At the PBEsol+D3(BJ) level, GaSnSe₃ in P-31m shows a volume of 24.0 Å³/atom.